HfZrO4 [Pc], Y on Zr's site next to a vacancy of O, an ordered alloy, in its lowest form at each charge; HSE06 (remark: the supercell may bias an open shell's anisotropy; not checked against measurements); strain derivative of the formation energy in charge state 0 under tensile biaxial strain in the (001) plane -43 meV/%; formation energy change per unit tensile strain under [100] uniaxial stress, defect charge 0 -9 meV/%